First-principles data

When MnTiO3 in R3c (-2.25% biaxial strain in the (0001) plane, other dimensions held) is calculated with PBEsol, the average distance from each atom to its closest neighbor is 1.905 Å, the shortest Mn–X distance (X in the first shell) is 2.004 Å and the d_max from Mn to its first coordination shell is 2.150 Å.
When Mn₂Fe₃Co₃ in Pmm2 (+3.6% uniaxial strain along [100], other dimensions held) is calculated with PBEsol (remark: doubtful), the average distance from each atom to its closest neighbor is 2.398 Å, the shortest Fe–X distance (X in the first shell) is 2.381 Å and the d_max from Fe to its first coordination shell is 2.520 Å.
We ran PBE+D3(BJ) on Ca₂C in R3̄m (on the lattice of Ca2N) and found that its average distance from each atom to its closest neighbor is 2.464 Å and its average C-site bond length (6 nearest neighbors) is 2.464 Å.
We ran r2SCAN on ScYO₃ in R3c (-2.25% uniaxial strain along [0001], other dimensions held) and found that its average distance from each atom to its closest neighbor is 2.095 Å, its shortest O–X distance (X in the first shell) is 2.062 Å and its d_max from O to its first coordination shell is 2.358 Å.
When VNBr in P3̄m1 (on the lattice of TaNBr) is calculated with PBE+D3(BJ), the average distance from each atom to its closest neighbor is 2.248 Å and the average distance from the V site to its first coordination shell is 2.177 Å.
When W3Mo2Si10 in Fmmm (+3.6% shear strain between [100] and [001]) is calculated with r2SCAN, the average distance from each atom to its closest neighbor is 2.587 Å, the shortest Si–X distance (X in the first shell) is 2.573 Å and the d_max from Si to its first coordination shell is 2.634 Å.
We ran PBE on Mg₄SnSiO₈ in F4̄3m (+3% biaxial strain in the (001) plane, other dimensions held) and found that its average distance from each atom to its closest neighbor is 1.910 Å, its shortest Sn–X distance (X in the first shell) is 1.989 Å and its d_max from Sn to its first coordination shell is 1.989 Å.
We ran PBEsol on GaAl₂P₃ in C222 (-3% biaxial strain in the (010) plane, other dimensions held) and found that its average distance from each atom to its closest neighbor is 2.316 Å, its shortest Al–X distance (X in the first shell) is 2.318 Å and its d_max from Al to its first coordination shell is 2.321 Å.
When PbSiS3 in R3c (+2% uniaxial strain along [0001], other dimensions held) is calculated with PBEsol, the average distance from each atom to its closest neighbor is 2.218 Å, the shortest S–X distance (X in the first shell) is 2.048 Å and the d_max from S to its first coordination shell is 2.048 Å.
We ran PBE on InScO₃ in R3c (on the lattice of InAlO3) and found that its average distance from each atom to its closest neighbor is 1.975 Å and its average Sc-site bond length (6 nearest neighbors) is 2.024 Å.
When NbTiS₄ in P6̄m2 (+3.38% shear strain between [11-20] and [1-100]) is calculated with r2SCAN+D3(BJ), the average distance from each atom to its closest neighbor is 2.442 Å, the shortest Ti–X distance (X in the first shell) is 2.421 Å and the d_max from Ti to its first coordination shell is 2.448 Å.
We ran PBEsol on ScPt in Pm3̄m (on the lattice of ScAg) and found that its average distance from each atom to its closest neighbor is 2.931 Å and its average Pt-site bond length (8 nearest neighbors) is 2.931 Å.